Relaxed structures from a DFT study of C on As's site at the As core of the 90° Shockley partial in BAs (F-43m)

They can include metastable forms and reference structures, such as a clean host or a free molecule. Learned potentials proposed many of the starting structures, and made any amorphous part.

The defect in the dipole's cell (As287B288C, charge -2, net moment 1 μB), relaxed in r2SCAN:
576
Lattice="16.5858 -16.6472 0.0114 18.557 16.6472 -0.0169 0 0 13.5337" pbc="T T T"
As 17.328 -14.211 0.019
B 19.239 -13.501 0.021
As 13.277 -11.459 0.009
As 19.151 -11.43 0.015
B 15.231 -10.748 0.014
B 21.066 -10.71 0.011
As 9.278 -8.701 0.008
As 15.199 -8.665 0.012
As 21.034 -8.659 0.011
B 17.157 -7.972 0.014
As 17.175 -5.895 0.017
As 22.97 -5.939 0.008
B 24.908 -5.308 0.023
B 7.258 -5.177 0.006
B 13.261 -5.181 0.009
B 19.136 -5.206 0.016
As 24.924 -3.289 0.031
As 7.191 -3.083 0
As 13.341 -3.092 0.012
As 19.214 -3.133 0.024
B 26.823 -2.588 -0.001
B 3.214 -2.434 0.02
B 15.354 -2.417 0.016
B 21.175 -2.449 0.023
As 21.339 -0.374 0.032
As 15.572 -0.341 0.03
B 0.989 0.349 0.028
B 17.557 0.349 0.019
B 23.296 0.283 0.034
As 23.71 2.339 0.002
As 17.791 2.422 0.017
As 29.965 2.351 -0.006
As 6.493 2.488 0.005
As 12.064 2.556 0.025
B 19.781 3.113 0.018
B 31.915 3.109 -0.004
B 14 3.182 0.012
As 14.075 5.234 0.007
As 19.889 5.188 0.011
B 27.834 5.816 -0.009
B 16.019 5.907 0.007
B 21.874 5.867 0.012
As 16.049 7.968 0.002
As 21.906 7.953 0.005
B 23.877 8.643 0.004
B 12.183 8.667 -0.002
B 17.992 8.661 0.001
As 12.166 10.716 -0.003
As 17.972 10.732 -0.004
As 23.86 10.742 -0.001
B 14.091 11.403 -0.011
B 19.912 11.429 -0.003
As 19.835 13.506 -0.004
B 15.923 14.188 -0.013
As 2.99 -0.342 0.062
B 6.745 0.392 0.076
B 11.606 0.572 0.3
B 9.953 0.565 0.994
As 9.328 2.543 1.526
B 10.28 -5.132 1.647
As 10.304 -3.011 1.59
B 7.363 5.968 1.644
As 14.399 -14.223 1.698
B 16.327 -13.508 1.706
As 16.234 -11.436 1.704
As 22.041 -11.399 1.693
B 12.252 -10.795 1.701
B 18.17 -10.736 1.705
As 12.234 -8.683 1.695
As 18.134 -8.665 1.704
As 23.931 -8.649 1.68
B 8.291 -7.979 1.702
B 14.209 -7.976 1.705
B 20.075 -7.967 1.704
B 25.875 -8.002 1.696
As 25.871 -5.977 1.703
As 14.227 -5.881 1.708
As 20.089 -5.904 1.707
As 8.29 -5.85 1.692
B 27.783 -5.267 1.709
B 16.209 -5.198 1.711
B 22.036 -5.227 1.703
As 22.098 -3.161 1.711
As 27.768 -3.219 1.715
As 4.245 -3.109 1.714
As 16.29 -3.117 1.718
B 24.046 -2.51 1.715
B 29.673 -2.507 1.689
B 6.2 -2.369 1.727
B 12.387 -2.355 1.686
B 18.275 -2.43 1.717
As 29.343 -0.477 1.661
As 18.452 -0.353 1.727
As 24.169 -0.418 1.718
B 26.174 0.249 1.726
B 20.429 0.337 1.722
B 33.213 0.338 1.669
B 14.695 0.366 1.735
As 26.742 2.267 1.706
As 14.899 2.443 1.708
As 20.73 2.404 1.712
As 3.642 2.451 1.705
B 28.868 2.958 1.686
B 16.863 3.126 1.71
B 22.769 3.068 1.711
B 5.518 3.193 1.687
B 11.178 3.311 1.685
As 28.825 5.096 1.686
As 16.964 5.198 1.701
As 22.855 5.154 1.703
As 11.203 5.316 1.691
B 24.864 5.8 1.697
B 13.139 5.949 1.693
B 18.928 5.888 1.702
As 24.881 7.93 1.691
As 13.152 7.99 1.69
As 18.964 7.965 1.695
B 15.086 8.667 1.69
B 20.925 8.656 1.695
As 15.064 10.723 1.684
As 20.909 10.741 1.691
B 16.988 11.424 1.685
B 22.865 11.448 1.692
As 16.911 13.493 1.677
B 18.825 14.198 1.683
As 18.605 16.289 1.682
As 12.73 -0.283 1.772
B 3.967 0.372 1.765
As 6.035 -0.269 1.866
As 9.848 -0.238 3.03
B 8.35 3.28 3.249
B 9.405 -2.302 3.29
B 30.333 0.289 3.308
As 8.331 5.302 3.314
As 17.33 -14.208 3.398
B 19.241 -13.495 3.403
As 13.285 -11.456 3.391
As 19.152 -11.428 3.397
B 15.237 -10.746 3.395
B 21.071 -10.722 3.392
As 9.279 -8.698 3.392
As 15.203 -8.665 3.395
As 21.038 -8.665 3.392
B 11.249 -7.963 3.383
B 17.16 -7.971 3.397
B 22.968 -7.98 3.379
As 17.179 -5.895 3.399
As 22.972 -5.94 3.391
As 11.256 -5.842 3.368
B 24.912 -5.312 3.389
B 13.251 -5.164 3.4
B 19.14 -5.205 3.4
B 7.309 -5.119 3.394
As 24.927 -3.292 3.396
As 30.628 -3.191 3.376
As 13.308 -3.067 3.412
As 19.221 -3.133 3.404
As 7.298 -2.979 3.39
B 3.197 -2.437 3.395
B 15.337 -2.409 3.415
B 21.184 -2.45 3.405
As 21.349 -0.374 3.407
As 32.315 -0.373 3.363
As 2.97 -0.344 3.408
B 23.306 0.285 3.407
B 0.992 0.351 3.382
B 11.791 0.397 3.447
B 17.55 0.351 3.439
As 23.719 2.343 3.421
As 17.795 2.424 3.407
As 29.984 2.362 3.363
As 12.026 2.486 3.374
As 6.471 2.557 3.394
B 25.826 2.966 3.433
B 13.975 3.148 3.395
B 19.788 3.113 3.405
B 31.929 3.115 3.369
As 25.849 5.093 3.412
As 14.061 5.217 3.386
As 19.894 5.191 3.395
B 27.841 5.821 3.385
B 16.011 5.894 3.39
B 21.882 5.869 3.394
B 10.251 5.975 3.376
As 10.251 7.999 3.385
As 16.044 7.96 3.382
As 21.915 7.961 3.386
B 12.188 8.662 3.382
B 17.988 8.655 3.384
B 23.895 8.653 3.383
As 12.177 10.701 3.383
As 17.969 10.727 3.377
As 23.889 10.771 3.379
B 14.098 11.4 3.38
B 19.907 11.425 3.379
As 19.827 13.501 3.374
B 15.935 14.187 3.367
B 26.828 -2.592 3.45
As 15.547 -0.333 3.458
As 26.577 -0.591 3.661
B 6.927 0.561 3.693
B 8.571 0.557 4.402
As 9.189 2.524 4.928
As 10.291 -3.01 5.042
As 24.289 -0.558 4.974
As 29.521 -0.408 5.03
B 7.371 5.959 5.031
As 14.402 -14.224 5.083
B 16.33 -13.509 5.091
As 16.235 -11.436 5.089
As 22.039 -11.388 5.091
B 12.283 -10.757 5.082
B 18.171 -10.736 5.09
As 12.252 -8.662 5.076
As 18.135 -8.665 5.089
As 23.937 -8.648 5.067
B 8.291 -7.98 5.085
B 14.221 -7.964 5.085
B 20.075 -7.97 5.086
B 25.873 -7.978 5.085
As 8.29 -5.855 5.082
As 14.238 -5.876 5.086
As 20.09 -5.909 5.09
As 25.874 -5.947 5.093
B 27.809 -5.293 5.096
B 16.219 -5.195 5.091
B 22.034 -5.236 5.084
B 10.274 -5.132 5.065
As 27.802 -3.265 5.109
As 22.095 -3.185 5.091
As 4.224 -3.127 5.08
As 16.306 -3.118 5.096
B 24.037 -2.568 5.084
B 29.67 -2.502 5.065
B 6.158 -2.373 5.079
B 18.295 -2.427 5.099
B 12.337 -2.349 5.125
As 18.503 -0.353 5.116
B 20.49 0.338 5.113
B 33.262 0.341 5.05
B 3.846 0.368 5.116
As 26.998 2.32 5.126
As 14.884 2.443 5.098
As 20.741 2.409 5.1
As 3.638 2.458 5.086
B 16.858 3.122 5.095
B 22.765 3.078 5.1
B 28.965 3.071 5.077
B 5.522 3.214 5.09
B 11.128 3.182 5.061
As 11.175 5.243 5.064
As 16.962 5.197 5.085
As 22.855 5.162 5.09
As 28.882 5.158 5.073
B 24.858 5.823 5.093
B 13.118 5.914 5.077
B 18.928 5.885 5.085
As 24.877 7.941 5.08
As 13.141 7.968 5.075
As 18.963 7.961 5.077
B 15.083 8.646 5.072
B 20.924 8.65 5.077
As 15.069 10.701 5.063
As 20.905 10.733 5.071
B 16.991 11.418 5.068
B 22.857 11.436 5.069
As 16.923 13.489 5.058
B 18.839 14.198 5.067
As 18.651 16.292 5.067
As 5.799 -0.289 5.169
As 12.497 -0.259 5.249
B 27.561 0.288 5.234
B 14.578 0.373 5.159
As 8.676 -0.267 6.406
As 11.271 -5.861 6.75
As 30.646 -3.22 6.743
B 9.135 -2.331 6.665
As 32.37 -0.376 6.741
B 30.427 0.294 6.707
B 8.346 3.26 6.661
As 8.322 5.289 6.718
B 14.106 11.38 6.75
B 15.947 14.179 6.748
As 17.335 -14.208 6.787
B 19.244 -13.496 6.788
As 13.289 -11.449 6.778
As 19.156 -11.424 6.783
B 15.241 -10.741 6.782
B 21.072 -10.701 6.779
As 9.283 -8.693 6.778
As 15.205 -8.659 6.78
As 21.044 -8.647 6.778
B 11.256 -7.971 6.765
B 17.164 -7.966 6.782
B 22.979 -7.957 6.763
As 17.184 -5.889 6.785
As 22.993 -5.909 6.776
B 7.257 -5.176 6.772
B 13.264 -5.178 6.777
B 19.148 -5.2 6.784
B 24.937 -5.249 6.788
As 24.978 -3.201 6.802
As 7.19 -3.083 6.767
As 13.344 -3.089 6.781
As 19.236 -3.126 6.79
B 26.926 -2.583 6.823
B 3.216 -2.434 6.787
B 15.359 -2.415 6.786
B 21.211 -2.447 6.787
As 21.472 -0.381 6.774
As 2.999 -0.341 6.833
As 15.584 -0.34 6.805
B 17.577 0.349 6.798
B 23.535 0.287 6.78
B 1.006 0.351 6.801
B 6.742 0.392 6.843
As 23.775 2.35 6.767
As 17.799 2.422 6.788
As 30.003 2.364 6.772
As 6.492 2.489 6.772
As 12.063 2.556 6.793
B 25.855 2.953 6.803
B 19.792 3.109 6.789
B 31.942 3.12 6.769
B 13.998 3.184 6.779
As 25.863 5.093 6.78
As 14.074 5.236 6.773
As 19.893 5.186 6.78
B 27.846 5.828 6.765
B 16.019 5.907 6.773
B 21.878 5.863 6.78
B 10.248 5.958 6.753
As 10.25 7.992 6.76
As 16.05 7.968 6.768
As 21.907 7.952 6.772
B 23.877 8.645 6.769
B 12.188 8.654 6.772
B 17.993 8.66 6.767
As 12.179 10.696 6.78
As 17.974 10.731 6.762
As 23.859 10.743 6.763
B 19.914 11.429 6.764
As 19.838 13.505 6.763
As 27.216 -0.592 7.102
B 11.603 0.572 7.067
B 9.95 0.566 7.76
As 29.497 -0.557 8.299
As 9.327 2.543 8.293
As 23.935 -8.637 8.449
B 10.281 -5.129 8.414
As 10.304 -3.009 8.357
B 29.711 -2.579 8.439
B 33.242 0.34 8.446
B 7.364 5.976 8.411
As 16.919 13.486 8.446
As 14.414 -14.222 8.471
B 16.338 -13.505 8.476
As 16.24 -11.432 8.473
As 22.043 -11.393 8.461
B 12.258 -10.79 8.469
B 18.175 -10.731 8.473
As 12.238 -8.678 8.463
As 18.141 -8.659 8.472
B 8.292 -7.972 8.469
B 14.213 -7.972 8.473
B 20.083 -7.958 8.471
B 25.874 -7.982 8.465
As 14.232 -5.877 8.475
As 20.103 -5.894 8.475
As 25.876 -5.947 8.478
As 8.291 -5.845 8.459
B 27.803 -5.291 8.503
B 16.215 -5.194 8.477
B 22.053 -5.208 8.472
As 27.799 -3.257 8.536
As 4.244 -3.108 8.482
As 16.301 -3.113 8.484
As 22.129 -3.145 8.482
B 24.078 -2.48 8.497
B 6.2 -2.369 8.495
B 12.387 -2.354 8.452
B 18.295 -2.427 8.482
As 18.514 -0.355 8.49
As 24.343 -0.427 8.543
As 12.729 -0.282 8.537
B 20.542 0.333 8.487
B 3.969 0.373 8.537
B 14.694 0.367 8.5
As 14.899 2.445 8.473
As 20.761 2.403 8.476
As 3.643 2.454 8.474
B 28.879 2.965 8.466
B 16.863 3.127 8.475
B 22.797 3.057 8.479
B 5.519 3.196 8.455
B 11.177 3.31 8.452
As 28.835 5.103 8.455
As 16.964 5.2 8.467
As 22.866 5.153 8.469
As 11.203 5.315 8.458
B 24.865 5.827 8.468
B 13.14 5.944 8.462
B 18.928 5.889 8.467
As 24.879 7.945 8.457
As 13.156 7.981 8.463
As 18.964 7.965 8.462
B 15.089 8.661 8.459
B 20.925 8.657 8.461
As 15.07 10.715 8.454
As 20.909 10.741 8.458
B 16.993 11.419 8.453
B 22.864 11.449 8.458
B 18.831 14.197 8.452
As 18.624 16.289 8.46
As 6.036 -0.268 8.636
As 26.779 2.23 8.55
B 26.364 0.098 8.865
As 9.847 -0.238 9.796
B 8.35 3.281 10.016
B 11.249 -7.96 10.149
B 22.982 -7.955 10.147
As 11.257 -5.84 10.134
B 9.405 -2.301 10.057
As 32.284 -0.385 10.105
B 30.266 0.287 10.077
As 29.981 2.361 10.131
As 12.026 2.485 10.14
B 31.93 3.107 10.137
As 8.331 5.303 10.08
B 27.839 5.83 10.149
B 10.25 5.976 10.141
B 23.892 8.663 10.149
As 17.968 10.727 10.148
As 23.887 10.776 10.146
B 14.1 11.389 10.15
B 19.907 11.424 10.148
As 19.826 13.5 10.145
B 15.937 14.179 10.135
As 17.333 -14.207 10.17
B 19.244 -13.492 10.173
As 13.282 -11.46 10.158
As 19.155 -11.423 10.165
B 15.236 -10.749 10.162
B 21.076 -10.713 10.159
As 9.281 -8.692 10.158
As 15.203 -8.666 10.162
As 21.047 -8.651 10.16
B 17.162 -7.97 10.163
As 17.184 -5.893 10.165
As 22.995 -5.902 10.161
B 13.252 -5.163 10.166
B 19.146 -5.2 10.166
B 24.942 -5.236 10.166
B 7.309 -5.117 10.161
As 24.985 -3.18 10.182
As 30.635 -3.206 10.16
As 13.31 -3.066 10.177
As 19.235 -3.127 10.171
As 7.297 -2.978 10.157
B 3.196 -2.438 10.165
B 15.34 -2.408 10.177
B 21.205 -2.444 10.176
B 26.873 -2.283 10.195
C 26.868 -0.657 10.195
As 21.441 -0.374 10.209
As 2.97 -0.344 10.183
As 15.554 -0.333 10.213
B 23.459 0.292 10.238
B 0.99 0.351 10.161
B 11.789 0.397 10.212
B 17.564 0.351 10.187
As 17.799 2.424 10.166
As 23.751 2.359 10.201
As 6.471 2.557 10.161
B 25.825 3.023 10.195
B 13.975 3.147 10.161
B 19.793 3.111 10.163
As 25.846 5.124 10.172
As 14.062 5.215 10.155
As 19.895 5.19 10.157
B 16.011 5.895 10.157
B 21.882 5.87 10.156
As 10.251 8 10.151
As 16.044 7.961 10.152
As 21.915 7.963 10.151
B 12.192 8.65 10.156
B 17.988 8.655 10.153
As 12.183 10.684 10.164
B 6.928 0.561 10.461
B 8.572 0.558 11.17
B 27.389 0.118 11.499
As 9.19 2.524 11.694
B 12.269 -10.771 11.848
As 12.246 -8.671 11.841
As 23.937 -8.647 11.832
B 25.872 -7.976 11.847
As 8.29 -5.854 11.849
B 27.792 -5.261 11.842
B 10.274 -5.131 11.832
As 27.767 -3.215 11.834
As 4.224 -3.127 11.848
As 10.291 -3.01 11.808
B 29.654 -2.503 11.836
B 6.158 -2.373 11.847
As 29.411 -0.435 11.775
B 33.199 0.335 11.825
As 26.955 2.251 11.789
B 28.925 3.037 11.83
B 11.129 3.182 11.827
As 28.863 5.137 11.834
As 11.175 5.242 11.829
B 24.849 5.841 11.849
B 13.119 5.911 11.846
B 18.928 5.884 11.849
B 7.371 5.96 11.796
As 13.142 7.964 11.846
As 18.963 7.961 11.844
As 24.873 7.95 11.845
B 15.081 8.649 11.843
B 20.923 8.65 11.843
As 15.064 10.707 11.841
As 20.904 10.733 11.838
B 16.987 11.421 11.838
B 22.857 11.436 11.838
As 16.913 13.494 11.835
B 18.831 14.198 11.837
As 18.617 16.289 11.833
As 14.389 -14.228 11.852
B 16.323 -13.514 11.859
As 16.23 -11.44 11.856
As 22.039 -11.388 11.858
B 18.168 -10.739 11.857
As 18.132 -8.667 11.855
B 8.289 -7.979 11.851
B 14.216 -7.969 11.851
B 20.073 -7.971 11.853
As 14.235 -5.88 11.851
As 20.087 -5.91 11.857
As 25.871 -5.945 11.854
B 16.216 -5.197 11.856
B 22.03 -5.234 11.856
As 22.087 -3.184 11.869
As 16.303 -3.119 11.859
B 24.022 -2.562 11.886
B 18.29 -2.428 11.86
B 12.338 -2.349 11.89
As 18.491 -0.353 11.866
As 5.8 -0.289 11.938
B 20.467 0.34 11.865
B 3.848 0.368 11.886
B 14.578 0.372 11.918
As 14.884 2.442 11.861
As 20.73 2.411 11.86
As 3.638 2.458 11.854
B 16.858 3.121 11.856
B 22.75 3.086 11.861
B 5.522 3.214 11.857
As 16.962 5.197 11.85
As 22.849 5.168 11.853
As 24.276 -0.552 11.998
As 12.497 -0.259 12.011
As 8.678 -0.268 13.173
As 26.595 -0.586 13.338
B 9.136 -2.332 13.431
B 8.347 3.26 13.427
B 11.252 -7.977 13.531
B 22.966 -7.977 13.528
As 11.269 -5.865 13.516
As 30.616 -3.19 13.53
As 32.274 -0.376 13.514
B 30.279 0.279 13.507
B 25.817 2.938 13.502
As 25.846 5.082 13.516
As 8.323 5.288 13.483
B 10.249 5.956 13.516
As 10.249 7.989 13.521
